{"formula": "Sr3AsBr3", "sg": "Pm-3m", "case": "on the lattice of Sr3SbBr3", "xc": "PBEsol", "remark": "without LO-TO splitting", "highest phonon wavenumber at q = 0 (without LO–TO splitting) [cm^-1]": 126}
{"formula": "NiSi2", "sg": "Fm-3m", "case": "-2.25% biaxial strain in the (110) plane", "xc": "PBEsol", "remark": "without LO-TO splitting", "highest phonon wavenumber at q = 0 (without LO–TO splitting) [cm^-1]": 367}
{"formula": "ZnAl2HfN4", "sg": "I-42m", "xc": "r²SCAN", "remark": "without LO-TO splitting", "highest phonon wavenumber at q = 0 (without LO–TO splitting) [cm^-1]": 752}
{"formula": "Ga3AlB3N7", "sg": "R3m", "case": "under 12 GPa pressure", "xc": "PBEsol", "remark": "without LO-TO splitting", "highest phonon wavenumber at q = 0 (without LO–TO splitting) [cm^-1]": 1241}
{"formula": "Ni2PdZn3", "sg": "P4/mmm", "xc": "MACE-MPA-0 (machine-learned potential)", "remark": "without LO-TO splitting", "highest phonon wavenumber at q = 0 (without LO–TO splitting) [cm^-1]": 202}
{"formula": "VPbO2", "sg": "R-3m", "case": "+1% [11-20] uniaxial strain", "xc": "PBEsol", "remark": "without LO-TO splitting", "highest phonon wavenumber at q = 0 (without LO–TO splitting) [cm^-1]": 479}
{"formula": "LaPdPb", "sg": "P6_3mc", "xc": "rev-vdW-DF2", "remark": "without LO-TO splitting", "highest phonon wavenumber at q = 0 (without LO–TO splitting) [cm^-1]": 143}
{"formula": "Cu3S2", "sg": "R32", "case": "at the lattice parameters of Pd3S2", "xc": "PBEsol", "remark": "without LO-TO splitting", "highest phonon wavenumber at q = 0 (without LO–TO splitting) [cm^-1]": 247}
{"formula": "Sn3S2Se4", "sg": "P-3m1", "xc": "r²SCAN+D3(BJ)", "remark": "without LO-TO splitting", "highest phonon wavenumber at q = 0 (without LO–TO splitting) [cm^-1]": 328}
{"formula": "Hg2Zn3S5", "sg": "R3m", "xc": "Stillinger-Weber (force field)", "remark": "without LO-TO splitting", "highest phonon wavenumber at q = 0 (without LO–TO splitting) [cm^-1]": 454}
{"formula": "Ca8SnGeP2", "sg": "I4/mmm", "case": "under 1 GPa pressure", "xc": "r²SCAN", "remark": "without LO-TO splitting", "highest phonon wavenumber at q = 0 (without LO–TO splitting) [cm^-1]": 231}
{"formula": "Be2Zn4S2TeSe3", "sg": "C2", "xc": "r²SCAN", "remark": "without LO-TO splitting", "highest phonon wavenumber at q = 0 (without LO–TO splitting) [cm^-1]": 513}
{"formula": "TaPt", "sg": "P4/nmm", "case": "+1.5% biaxial strain in the (100) plane", "xc": "PBEsol", "remark": "without LO-TO splitting", "highest phonon wavenumber at q = 0 (without LO–TO splitting) [cm^-1]": 179}
{"formula": "NbRuCu4", "sg": "F-43m", "xc": "PBEsol", "remark": "without LO-TO splitting", "highest phonon wavenumber at q = 0 (without LO–TO splitting) [cm^-1]": 401}
{"formula": "α-Ti", "sg": "P6_3/mmc", "case": "biaxial ε∥ = -2.4%, (10-10) plane", "xc": "r²SCAN", "remark": "without LO-TO splitting", "highest phonon wavenumber at q = 0 (without LO–TO splitting) [cm^-1]": 206}
{"formula": "CsCuAlF6", "sg": "C2", "case": "at the lattice parameters of CsAgAlF6", "xc": "r²SCAN", "remark": "without LO-TO splitting", "highest phonon wavenumber at q = 0 (without LO–TO splitting) [cm^-1]": 618}